[PET-OMAD-S (machine-learned potential)] TiNb5Ta2C6 (space group Amm2): formation energy from the elements = -0.68 eV/atom
[MS-PBEl] Mg6In2Ga (space group Immm) (remark: doubtful: it includes the strain energy of another functional's geometry): formation energy from the elements = -0.11 eV/atom
[r2SCAN+SOC] Sr2CaZn9 (space group C2/m) (remark: doubtful: it includes the strain energy of another functional's geometry): formation energy from the elements = -0.20 eV/atom
[MACE-MPA-0 (machine-learned potential)] V4Ni2Pd (space group Cmmm): formation energy from the elements = -0.10 eV/atom
[SG4] HfTa4N4 (space group I4/m): formation energy from the elements = -1.13 eV/atom
[r2SCAN+rVV10] Ag2SnSSe2 (space group Cmc2_1): formation energy from the elements = -0.29 eV/atom
[SOGGA] ScV3Ir12 (space group Im-3m): formation energy from the elements = -0.53 eV/atom
[hybrid DFT (HSE06)] Ta2NbAl2 (space group P4/mbm) (remark: doubtful: it includes the strain energy of another functional's geometry): formation energy from the elements = -0.31 eV/atom
[SevenNet-0 (machine-learned potential)] Sc3HfPd4 (space group R-3m): formation energy from the elements = -0.84 eV/atom
[hybrid DFT (HSE06)] Zr6CN3 (space group C2): formation energy from the elements = -1.40 eV/atom
[DFT (r2SCAN)] Tl3ClBr2 (space group Immm): formation energy from the elements = -1.09 eV/atom
[DFT-PBEsol] BaSr3O8 (space group Immm): formation energy from the elements = -1.96 eV/atom
[DFT (LDA)] Mo3S2SeTe3 (space group Cm), 2D sheet, 1 layer (remark: doubtful: it includes the strain energy of another functional's geometry): formation energy from the elements = -0.50 eV/atom
[SevenNet-0 (machine-learned potential)] La2YGa6 (space group R-3m): formation energy from the elements = -0.69 eV/atom
[vdW-DF3-opt2] AgCu3 (space group P4/nmm) (remark: doubtful: it includes the strain energy of another functional's geometry): formation energy from the elements = 0.05 eV/atom
[MACE-MPA-0 (machine-learned potential)] NbNi8 (space group I4/mmm): formation energy from the elements = -0.13 eV/atom